Task: estimate the DFT (LDA) result for 1T-titanium diselenide in P-3m1, No. 164 (+1% biaxial strain in the (0001) plane).
Answer: density of states within about 0.2 eV of the Fermi level 0.325 states/eV per atom, mean Fermi velocity 4.038 10⁵ m/s, energy relative to the unstrained cell 1.733 meV/atom and mean in-plane stress, positive in tension 1.470 GPa